* Ba2BiIrN (space group P4/mmm), Pt on the Ir site (Pt_Ir), 1 in 6: r2SCAN meta-GGA cell length a 6.163 Å, cell parameter along the c axis 3.736 Å, mean dopant–neighbour distance over the 2 closest atoms 1.919 Å, lattice volume change on a per-atom basis 0.160 %
* AuLaSTe (space group R-3m), sheet, 2 layers: HSE12s ionization energy 5.26 eV
* Cs4O4Rh (space group C2/m): r2SCAN meta-GGA (remark: doubtful) hole effective mass mh* harmonically averaged over directions 2.731 m₀
* Rh2MoO6 (space group P42/mnm), (001) surface, 13.5 Å film: HISS (remark: doubtful) electron affinity 3.37 eV
* Sn2Ta (space group P6_422), (0001) face, 9.8 Å film: HSEsol+SOC (remark: doubtful: it includes the strain energy of another functional's geometry) surface energy per unit area 1.53 J/m^2
* Y6GaSn2 (space group P-62m): HSE06 hybrid DFT theoretical electronic band gap 0.00 eV
* HfTe (space group P-6m2), (11-20) face, 7.4 Å film: r2SCAN+SOC (remark: doubtful: it includes the strain energy of another functional's geometry) surface energy per unit area 1.03 J/m^2
* AgRhSr4, (010) film, about 14 Å thick (on the ordered crystal's own axes): HSE06 hybrid DFT theoretical electronic band gap 0.00 eV